First-principles data

amorphous Ga-Zn oxide (Ga:Zn = 1:5), Zn atom (bonded to 4 O; 3.60 Å from the defect) at an O vacancy holding one H (charge -1; as H on metal; the missing O was bonded to 4 Zn; nearest metals Zn at 1.6 Å, Zn at 1.7 Å, Zn at 1.7 Å, Zn at 2.2 Å and Zn at 3.5 Å) / r²SCAN (remark: not checked against measurements; a learned potential made the glass; metals trap two of the electrons, and in HSE06 such forms are almost never as stable as charge +1; without the cell's charged background, about 0.2 eV higher per unit of positive charge; with the core hole its sign may differ) / initial-state Zn 1s binding-energy shift (relative to its element's mean in the defect-free film): 0.33 eV / initial-state Zn 1s binding-energy shift (relative to the same atom without the defect): 0.01 eV
a-In-Zn-O (cation ratio In:Zn = 2:1), Zn atom (bonded to 4 O; 3.78 Å from the defect) (the lower in shift of 2 such) at an O vacancy (charge +2; the missing O was bonded to 3 In; nearest metals In at 2.0 Å, In at 2.3 Å, Zn at 3.3 Å, In at 3.3 Å and In at 3.6 Å) / r²SCAN (remark: not checked against measurements; a learned potential made the glass; the structure isn't a minimum in HSE06; includes a lasting rearrangement of the glass; without the cell's charged background, about 0.2 eV higher per unit of positive charge; with the core hole its sign may differ) / initial-state Zn 1s binding-energy shift (relative to its element's mean in the defect-free film): -0.13 eV / initial-state Zn 1s binding-energy shift (relative to the same atom without the defect): -0.11 eV
a-In-Zn-O (cation ratio In:Zn = 1:2), Zn atom (neighbours O at 1.95, 1.97 and 1.98 Å; H at 1.65 Å; nearest metal In at 2.87 Å; 1.64 Å from the defect) at interstitial H (charge -1; as H on metal; nearest metals Zn at 1.6 Å, In at 2.2 Å, Zn at 2.4 Å, Zn at 3.1 Å and In at 3.3 Å) / r²SCAN (remark: not checked against measurements; a learned potential made the glass; usually not the lowest form at this charge; without the cell's charged background, about 0.2 eV higher per unit of positive charge; with the core hole its sign may differ) / initial-state Zn 1s binding-energy shift (relative to its element's mean in the defect-free film): 0.01 eV / initial-state Zn 1s binding-energy shift (relative to the same atom without the defect): -0.17 eV
a-Ga-Zn-O (cation ratio Ga:Zn = 1:1), Zn atom (neighbours O at 1.85, 1.92 and 1.95 Å; nearest metal Ga at 2.64 Å; 2.34 Å from the defect) at an O vacancy (charge +2; the missing O was bonded to 1 Ga and 3 Zn; nearest metals Ga at 2.1 Å, Zn at 2.2 Å, Zn at 2.3 Å, Zn at 2.4 Å and Zn at 3.7 Å) / r²SCAN (remark: not checked against measurements; a learned potential made the glass; without the cell's charged background, about 0.2 eV higher per unit of positive charge; with the core hole its sign may differ) / initial-state Zn 1s binding-energy shift (relative to its element's mean in the defect-free film): 1.64 eV / initial-state Zn 1s binding-energy shift (relative to the same atom without the defect): 1.34 eV
amorphous In-Ga-Zn oxide (In:Ga:Zn = 3:1:1), Zn atom (bonded to 3 O; to 4 O without the defect; 3.63 Å from the defect) at interstitial H (charge -1; as a hydroxyl; nearest metals Ga at 2.6 Å, Ga at 2.7 Å, In at 2.7 Å, In at 2.8 Å and In at 3.2 Å) / r²SCAN (remark: not checked against measurements; a learned potential made the glass; metals trap two of the electrons, and in HSE06 such forms are almost never as stable as charge +1; without the cell's charged background, about 0.2 eV higher per unit of positive charge; with the core hole its sign may differ) / initial-state Zn 1s binding-energy shift (relative to its element's mean in the defect-free film): 0.43 eV / initial-state Zn 1s binding-energy shift (relative to the same atom without the defect): 0.92 eV
amorphous indium gallium zinc oxide with an atomic ratio of In:Ga:Zn = 4:1:1, Zn atom (neighbours O at 1.91, 1.94, 1.96 and 2.08 Å; nearest metal In at 3.00 Å), no defects, quench #5 / r²SCAN (remark: not checked against measurements; a learned potential made the glass) / initial-state Zn 1s binding-energy shift (relative to its element's mean in the defect-free film): 0.13 eV
a-In-Zn-O (cation ratio In:Zn = 1:3), Zn atom (with a share of the trapped electrons; neighbours O at 1.98, 2.01 and 2.08 Å; nearest metal In at 2.68 Å; 1.86 Å from the defect) at an O vacancy holding one H (charge -1; as H on metal; the missing O was bonded to 1 In and 3 Zn; nearest metals Zn at 1.9 Å, Zn at 2.0 Å, Zn at 2.1 Å, In at 2.2 Å and Zn at 3.1 Å) / r²SCAN (remark: not checked against measurements; a learned potential made the glass; it may ionize in a larger cell; metals trap two of the electrons, and in HSE06 such forms are almost never as stable as charge +1; without the cell's charged background, about 0.2 eV higher per unit of positive charge; with the core hole its sign may differ) / initial-state Zn 1s binding-energy shift (relative to its element's mean in the defect-free film): 0.58 eV / initial-state Zn 1s binding-energy shift (relative to the same atom without the defect): 0.42 eV
a-Ga-Zn-O (cation ratio Ga:Zn = 5:1), Zn atom (bonded to 4 O; 3.74 Å from the defect) at interstitial H (charge -1; as a hydroxyl; nearest metals Ga at 2.3 Å, Ga at 2.4 Å, Ga at 2.6 Å, Zn at 2.7 Å and Ga at 3.1 Å) / r²SCAN (remark: not checked against measurements; a learned potential made the glass; metals trap two of the electrons; without the cell's charged background, about 0.2 eV higher per unit of positive charge; with the core hole its sign may differ) / initial-state Zn 1s binding-energy shift (relative to its element's mean in the defect-free film): 0.48 eV / initial-state Zn 1s binding-energy shift (relative to the same atom without the defect): 0.04 eV
amorphous indium gallium zinc oxide with an atomic ratio of In:Ga:Zn = 2:1:2, Zn atom (bonded to 4 O; 3.10 Å from the defect) at interstitial H (charge -1; as H on metal; nearest metals Ga at 1.7 Å, In at 1.8 Å, Zn at 3.0 Å, In at 3.0 Å and Zn at 3.1 Å) / r²SCAN (remark: not checked against measurements; a learned potential made the glass; usually not the lowest form at this charge; includes a lasting rearrangement of the glass; without the cell's charged background, about 0.2 eV higher per unit of positive charge; with the core hole its sign may differ) / initial-state Zn 1s binding-energy shift (relative to its element's mean in the defect-free film): -0.11 eV / initial-state Zn 1s binding-energy shift (relative to the same atom without the defect): -0.24 eV
amorphous indium gallium zinc oxide with an atomic ratio of In:Ga:Zn = 2:1:3, Zn atom (bonded to 5 O; to 4 O without the defect; 3.76 Å from the defect) at an O vacancy (charge +2; the missing O was bonded to 2 In and 2 Zn; nearest metals Zn at 1.8 Å, In at 2.6 Å, Zn at 2.6 Å, In at 2.7 Å and In at 3.4 Å) / r²SCAN (remark: not checked against measurements; a learned potential made the glass; includes a lasting rearrangement of the glass; without the cell's charged background, about 0.2 eV higher per unit of positive charge; with the core hole its sign may differ) / initial-state Zn 1s binding-energy shift (relative to its element's mean in the defect-free film): 0.03 eV / initial-state Zn 1s binding-energy shift (relative to the same atom without the defect): -0.14 eV
amorphous indium gallium zinc oxide with an atomic ratio of In:Ga:Zn = 1:4:1, Zn atom (bonded to 4 O; to 5 O without the defect; 2.21 Å from the defect) at an O vacancy (charge 0; the missing O was bonded to 2 Ga and 1 Zn; nearest metals Ga at 1.5 Å, Ga at 1.6 Å, Zn at 2.2 Å, Zn at 3.6 Å and Zn at 3.6 Å) / r²SCAN (remark: not checked against measurements; a learned potential made the glass; with the core hole its sign may differ) / initial-state Zn 1s binding-energy shift (relative to its element's mean in the defect-free film): 0.19 eV / initial-state Zn 1s binding-energy shift (relative to the same atom without the defect): 0.73 eV
amorphous indium gallium zinc oxide with an atomic ratio of In:Ga:Zn = 2:3:1, Zn atom (bonded to 5 O; 3.63 Å from the defect) at interstitial H (charge +1; as a hydroxyl; nearest metals Ga at 2.6 Å, Zn at 2.6 Å, In at 2.7 Å, In at 2.7 Å and In at 2.7 Å) / r²SCAN (remark: not checked against measurements; a learned potential made the glass; the structure isn't a minimum in HSE06; includes a lasting rearrangement of the glass; without the cell's charged background, about 0.2 eV higher per unit of positive charge; with the core hole its sign may differ) / initial-state Zn 1s binding-energy shift (relative to its element's mean in the defect-free film): -0.09 eV / initial-state Zn 1s binding-energy shift (relative to the same atom without the defect): 0.21 eV
amorphous indium gallium zinc oxide with an atomic ratio of In:Ga:Zn = 2:1:1, Zn atom (bonded to 4 O; 3.48 Å from the defect) at an O vacancy (charge +2; the missing O was bonded to 2 In, 1 Ga and 1 Zn; nearest metals In at 2.1 Å, Ga at 2.4 Å, In at 2.7 Å, Zn at 2.7 Å and In at 3.5 Å) / r²SCAN (remark: not checked against measurements; a learned potential made the glass; without the cell's charged background, about 0.2 eV higher per unit of positive charge; with the core hole its sign may differ) / initial-state Zn 1s binding-energy shift (relative to its element's mean in the defect-free film): 0.16 eV / initial-state Zn 1s binding-energy shift (relative to the same atom without the defect): -0.08 eV
amorphous indium gallium zinc oxide with an atomic ratio of In:Ga:Zn = 5:1:6, Zn atom (bonded to 4 O; to 5 O without the defect; 2.35 Å from the defect) at an O vacancy (charge 0; the missing O was bonded to 2 In and 2 Zn; nearest metals In at 1.6 Å, In at 1.9 Å, Zn at 2.3 Å, Zn at 2.7 Å and Zn at 2.9 Å) / r²SCAN (remark: not checked against measurements; a learned potential made the glass; with the core hole its sign may differ) / initial-state Zn 1s binding-energy shift (relative to its element's mean in the defect-free film): 0.09 eV / initial-state Zn 1s binding-energy shift (relative to the same atom without the defect): 0.47 eV
amorphous indium gallium zinc oxide with an atomic ratio of In:Ga:Zn = 1:3:2, Zn atom (bonded to 4 O; 3.74 Å from the defect) at interstitial H (charge -1; as a hydroxyl; nearest metals Ga at 2.4 Å, Zn at 2.5 Å, In at 2.6 Å, Zn at 2.8 Å and Zn at 2.8 Å) / r²SCAN (remark: not checked against measurements; a learned potential made the glass; metals trap two of the electrons, and in HSE06 such forms are almost never as stable as charge +1; without the cell's charged background, about 0.2 eV higher per unit of positive charge; with the core hole its sign may differ) / initial-state Zn 1s binding-energy shift (relative to its element's mean in the defect-free film): 0.30 eV / initial-state Zn 1s binding-energy shift (relative to the same atom without the defect): 0.47 eV
a-In-Zn-O (cation ratio In:Zn = 5:1), Zn atom (bonded to 5 O; 3.59 Å from the defect) at interstitial H (charge -1; as H on metal; nearest metals In at 1.9 Å, In at 2.0 Å, In at 2.9 Å, Zn at 3.1 Å and Zn at 3.4 Å) / r²SCAN (remark: not checked against measurements; a learned potential made the glass; usually not the lowest form at this charge; without the cell's charged background, about 0.2 eV higher per unit of positive charge; with the core hole its sign may differ) / initial-state Zn 1s binding-energy shift (relative to its element's mean in the defect-free film): 0.07 eV / initial-state Zn 1s binding-energy shift (relative to the same atom without the defect): -0.03 eV